First-principles data

r2SCAN+rVV10 run on H4GeNCl3 (No. 146) finished: isotropic shear modulus μ (Hill approximation) = 6.67 GPa, aggregate Young's modulus Y (VRH) = 17.04 GPa, elastic constant C11 = 28.56 GPa, elastic constant C12 = 13.43 GPa, elastic constant C13 = 9.33 GPa